DFT results

a-SiO$_{2}$ surface at a coverage of 4.1 OH/nm², band of the antisymmetric Si-O stretch of O bonded to two Si (one mode per cell) at the reacting site after the step O-H* + SiMe3(NC4H8) → O-SiMe2(NC4H8)* + CH4, 1.5 nm² per periodic cell by r2SCAN+rVV10 (remark: one small patch, and a learned potential made the glass; the product may have lower forms) → mean bond distance of the stretching bonds 1.618 angstrom, Cartesian interatomic force constant along the bond 26.1 eV/Å²
β-Si3N4(0001) with 6.0 NH2 and 6.0 NH per nm², band of the Si-N stretch of NH2 bonded to Si (mixed with the motion of the slab's own bonds; 5 modes per cell) at the reacting site before the step Mo(CO)6 → Mo(CO)5* + CO, 1.5 nm² cell by r2SCAN+rVV10 → mean bond distance of the stretching bonds 1.728 angstrom, Cartesian interatomic force constant along the bond 20.2 eV/Å²
otherwise H-covered Si(110), band of the Si-H stretch of SiH bonded to three Si (2 modes per cell) beside the reacting site before the step PH3(g) → PH2* + H* (at two bonded surface atoms (bare Ge and bare Ge)), 1.3 nm² cell by rev-vdW-DF2 → mean bond distance of the stretching bonds 1.509 angstrom